{"compound": "amorphous In-Zn oxide (In:Zn = 5:1)", "system": "In atom (bonded to 6 O; to 5 O without the defect; 3.02 Å from the defect) at an O vacancy (charge +2; the missing O was bonded to 2 In and 1 Zn; nearest metals In at 1.9 Å, Zn at 2.0 Å, In at 2.2 Å, In at 3.0 Å and In at 3.2 Å)", "method": "LAK on r2SCAN geometries", "remark": "such values missed their lab check, which had only other elements; a learned potential made the glass; the structure isn't a minimum in HSE06; the sign means little, as η is near 1", "¹¹⁵In quadrupolar coupling constant C_Q [MHz]": -211}